ωB97M-V/SMD//B3LYP-D4 gives the second TS in the aqueous Al-O bond-breaking reaction between H3PO4 and the AlF2(H2O)-OAl(OH)2(H2O) cluster model of Al2O3 (3 further explicit waters, etchant at 1 mol/L, a path on which the metal first binds the new group; at this point: Al-O breaks) a Wiberg bond index of the Al–O bond to the leaving group of 0.14, an IAO partial charge of the central Al of 1.62 e and a partial charge on the leaving oxygen from intrinsic atomic orbital analysis of -0.91 e.
ωB97M-V/SMD//B3LYP-D4 predicts that the second transition state in the aqueous cleavage of the Al-O bond of Al(OH)F(H2O)-OAl(OH)2(H2O) (a cluster model of Al2O3) by HF with H3O⁺ (3 further explicit waters, etchant at 1 mol/L, its parts already together, a path on which the metal first binds the new group; at this point: Al-O breaks) has a Wiberg bond index of the Al–O bond to the leaving group of 0.09, an IAO partial charge of the central Al of 1.57 e and a partial charge on the leaving oxygen from intrinsic atomic orbital analysis of -0.90 e.
ωB97M-V/SMD//B3LYP-D4 gives the first transition state in the aqueous cleavage of the Al-O bond of Al(OH)2(H2O)-OSi(OH)3 (a cluster model of a silicate of Al) by two HF (3 further explicit waters, etchant at 1 mol/L, its parts already together, a path on which the metal first binds the new group; at this point: Al-F forms and H transfer) a Wiberg bond index of the Al–O bond to the leaving group of 0.59, an IAO partial charge of the central Al of 1.55 e, a partial charge on the leaving oxygen from intrinsic atomic orbital analysis of -1.07 e and a Wiberg bond index (WBI) for the incipient Al–F bond of 0.12.
ωB97M-V/SMD//B3LYP-D4 predicts that the third intermediate in the aqueous cleavage of the Al-O bond of Al(OH)2(H2O)-OSi(OH)3 (a cluster model of a silicate of Al) by two HF (3 further explicit waters, etchant at 1 mol/L, its parts already together, a path on which the metal first binds the new group; at this point: with the bond whole and a new group other than water on the metal) has a Wiberg bond index of the Al–O bond to the leaving group of 0.31, an IAO partial charge of the central Al of 1.50 e and a partial charge on the leaving oxygen from intrinsic atomic orbital analysis of -0.87 e.
ωB97M-V/SMD//B3LYP-D4 predicts that the second transition state in the aqueous cleavage of the Al-O bond of Al(OH)2(H2O)-OAl(OH)2(H2O) (a cluster model of Al2O3) by Cl⁻ (3 further explicit waters, etchant at 1 mol/L, a path on which the metal first binds the new group; at this point: Al-O breaks) has a Wiberg bond index of the Al–O bond to the leaving group of 0.14, an IAO partial charge of the central Al of 1.34 e and a partial charge on the leaving oxygen from intrinsic atomic orbital analysis of -0.94 e.
ωB97M-V/SMD//B3LYP-D4 predicts that the second intermediate in the aqueous cleavage of the Al-O bond of Al(OH)2(H2O)-OAl(OH)2(H2O) (a cluster model of Al2O3) by oxalic acid (3 further explicit waters, etchant at 1 mol/L, a path on which the metal first binds the new group; at this point: with the bond whole and a new group other than water on the metal) has a Wiberg bond index of the Al–O bond to the leaving group of 0.41, an IAO partial charge of the central Al of 1.47 e and a partial charge on the leaving oxygen from intrinsic atomic orbital analysis of -0.91 e.
ωB97M-V/SMD//B3LYP-D4 gives the third intermediate in the aqueous cleavage of the Al-O bond of Al(OH)2(H2O)-OSi(OH)3 (a cluster model of a silicate of Al) by H2O2 (keeping its O-O bond) (3 further explicit waters, etchant at 1 mol/L, a path on which the metal first binds the new group; at this point: with the bond whole and a new group other than water on the metal) a Wiberg bond index of the Al–O bond to the leaving group of 0.33, an IAO partial charge of the central Al of 1.49 e and a partial charge on the leaving oxygen from intrinsic atomic orbital analysis of -0.87 e.
ωB97M-V/SMD//B3LYP-D4 predicts that the first transition state in the aqueous cleavage of the Al-O bond of Al(OH)2(H2O)-OSi(OH)3 (a cluster model of a silicate of Al) by acetic acid (3 further explicit waters, etchant at 1 mol/L, a path on which the metal first binds the new group; at this point: Al-O forms) has a Wiberg bond index of the Al–O bond to the leaving group of 0.58, an IAO partial charge of the central Al of 1.52 e, a partial charge on the leaving oxygen from intrinsic atomic orbital analysis of -1.07 e and a Wiberg bond index (WBI) for the incipient Al–O bond of 0.12.
ωB97M-V/SMD//B3LYP-D4 gives the second transition state in the aqueous cleavage of the Al-O bond of Al(OH)2(H2O)-OSi(OH)3 (a cluster model of a silicate of Al) by HO2⁻ (keeping its O-O bond) (3 further explicit waters, etchant at 1 mol/L, a path on which the metal first binds the new group; at this point: 2 H transfers) a Wiberg bond index of the Al–O bond to the leaving group of 0.37, an IAO partial charge of the central Al of 1.44 e and a partial charge on the leaving oxygen from intrinsic atomic orbital analysis of -0.98 e.
ωB97M-V/SMD//B3LYP-D4 gives the second intermediate in the aqueous cleavage of the Al-O bond of Al(OH)2(H2O)-OSi(OH)3 (a cluster model of a silicate of Al) by NH2OH (by its O) (3 further explicit waters, etchant at 1 mol/L, a path on which the metal first binds the new group; at this point: with the bond whole and a new group other than water on the metal) a Wiberg bond index of the Al–O bond to the leaving group of 0.30, an IAO partial charge of the central Al of 1.45 e and a partial charge on the leaving oxygen from intrinsic atomic orbital analysis of -0.87 e.
ωB97M-V/SMD//B3LYP-D4 gives the transition state in the aqueous cleavage of the Al-O bond of Al(OH)2(H2O)-OAl(OH)2(H2O) (a cluster model of Al2O3) by water (helped by NH3) (3 further explicit waters, etchant at 1 mol/L, hydrolysis; at this point: Al-O breaks) a Wiberg bond index of the Al–O bond to the leaving group of 0.14, an IAO partial charge of the central Al of 1.51 e and a partial charge on the leaving oxygen from intrinsic atomic orbital analysis of -0.92 e.